1. monoclinic CsKLi₄LaAcAs₄ (Cm): r2SCAN (remark: doubtful) CBM effective mass 0.58 m0
2. BaSr2Zn (P4/mmm): PBEsol D(E) averaged from about 0.2 eV below to about 0.2 eV above EF 1.175 states/eV per atom, mean magnitude of the group velocity on the Fermi surface 3.085 10⁵ m/s, Hill shear modulus 10.60 GPa, modulus of elasticity (Hill average) 25.92 GPa, elastic constant C11 35.73 GPa, elastic constant C12 3.74 GPa
3. HfPdAgAl (F-43m), at 5 GPa: GAM D(E) averaged from about 0.2 eV below to about 0.2 eV above EF 0.356 states/eV per atom, mean magnitude of the group velocity on the Fermi surface 4.762 10⁵ m/s
4. BaIn2AgZn (I4mm): SevenNet-l3i5 (machine-learned potential) elastic constant C44 13.25 GPa, ν_VRH 0.361, longitudinal sound velocity vl (polycrystalline) 2.852 km s⁻¹, isotropic aggregate VS 1.329 km s⁻¹, Debye temperature (elastic) 148.7 K
5. gamma′-GaSe (R-3m), -3% biaxial strain in the (0001) plane: HSE06+D3 lattice parameter a 3.659 Å, c 24.82 Å, density 5.149 g/cm³, average nearest-neighbor distance 2.429 Å, distance from gallium to the closest atom in its first coordination shell 2.429 Å, longest Ga bond length in the first coordination shell 2.441 Å [experimental value: unstrained GaSe (hexagonal, layered): density 5.03 g/cm³]
6. orthorhombic TiIr (Pnma): PBEsol (remark: without LO-TO splitting) highest optical phonon frequency at Γ 321 cm-1
7. cubic LiMgPtBi (F4̄3m): HSE06 elastic constant C44 38.24 GPa, ν_VRH 0.372, longitudinal sound velocity vl (polycrystalline) 3.389 km s⁻¹, isotropic aggregate VS 1.532 km s⁻¹, Debye temperature (elastic) 195.4 K
8. HfRuFeAl (F-43m): optB86b-vdW lowest zone-centre optic mode frequency (negative when imaginary) 192.7 cm-1